orthorhombic YNiAl4 (Cmcm) | r2SCAN | ρa(300 K): 12 μΩ-cm | ρb(300 K): 40 μΩ-cm | ρc(300 K): 17 μΩ-cm
orthorhombic TbNi4Si (Cmmm) | r2SCAN | ρa(300 K): 20 μΩ-cm | ρb(300 K): 12 μΩ-cm | ρc(300 K): 16 μΩ-cm
tetragonal TmZn12 (I4/mmm) | r2SCAN | ρa(300 K): 13 μΩ-cm | ρc(300 K): 7.1 μΩ-cm
trigonal LaMg2Sb2 (P-3m1) | PBEsol + spin-orbit coupling | ρa(300 K): 33 μΩ-cm | ρc(300 K): 360 μΩ-cm
orthorhombic Zr3CuO (Cmcm) | r2SCAN | ρa(300 K): 50 μΩ-cm | ρb(300 K): 180 μΩ-cm | ρc(300 K): 140 μΩ-cm
fct CoPt | PBEsol | ρa(300 K): 3.6 μΩ-cm | ρc(300 K): 4.5 μΩ-cm [experiment: CoPt (ordered face-centred tetragonal, P4/mmm): resistivity 27 μΩ cm (slowly cooled, 23 wt% Co, approximate value)]
hexagonal TbGa3 (P6_3/mmc) | r2SCAN | ρa(300 K): 31 μΩ-cm | ρc(300 K): 11 μΩ-cm
Ca2Cu5Al5 (Pmmm) | r2SCAN | ρa(300 K): 10 μΩ-cm | ρb(300 K): 16 μΩ-cm | ρc(300 K): 15 μΩ-cm